We ran DFT (r2SCAN) on Ba2Zn6Ge3 (P-62m) and found that its real part of the dielectric function at 633 nm is 19 and its optical dielectric constant (imaginary part, 633 nm) is 24. When monoclinic MoTl2CsBr6 (P2_1/c, no. 14) is calculated with r2SCAN+U+rVV10, the energy above the hull (EAH) is 41 meV atom⁻¹, the ρ is 5.34 g/cc and the formation energy E_f calculated with spin–orbit coupling (SOC) is -1.107 eV per atom. When tetragonal SnCoRh2 (I4/mmm, no. 139) is calculated with DFT (r2SCAN), the real part of the dielectric function at 633 nm is 3.3 and the optical dielectric constant (imaginary part, 633 nm) is 19. We ran DFT (r2SCAN) on the Mössbauer hyperfine parameters of 193Ir in orthorhombic Ir2CoMo (Cmcm, no. 63) and found that its Ir Mössbauer shift δ (w.r.t. Ir metal) is 0.95 mm/s. When cubic GaRhCoMg (F-43m, no. 216) is calculated with DFT (r2SCAN), the interband part of Im ε(ω) at a photon energy of 0.5 eV is 26, the interband part of Im ε(ω) at a photon energy of 0.75 eV is 34, the interband part of Im ε(ω) at a photon energy of 1 eV is 29, the interband part of Im ε(ω) at a photon energy of 1.25 eV is 34, the interband part of Im ε(ω) at a photon energy of 1.5 eV is 31 and the interband part of Im ε(ω) at a photon energy of 2 eV is 20. When Sc6NiRh2 (Fmmm) is calculated with DFT (r2SCAN), the magnetization M is 0.38 μB/atom. When monoclinic ThCu2Rb2Te4 (C2/m, no. 12) is calculated with r2SCAN+rVV10, the bulk modulus is 32 GPa. We ran DFT (r2SCAN) on orthorhombic Au5Sc (Cmmm, no. 65) and found that its DOS at the Fermi level (SOC included) is 0.36 per eV per atom.